DFT results

Formula & Space group & Method & Result \\
\hline
Pd3Ni7 & C2/m & EAM (force field) & G$_{H}$ 56.21 GPa; polycrystalline Young's modulus (Hill) 149.9 GPa; Voigt-Reuss-Hill Poisson ratio ν$_{VRH}$ 0.334; v$_{L}$ (polycrystal) 4.771 km s⁻¹; polycrystalline transverse sound velocity 2.384 km s⁻¹; Debye temperature (elastic) 345.3 K \\
SrCaNI & P6$_{3}$mc, No. 186 & r²SCAN & m$_{e}$* 0.68 m0 \\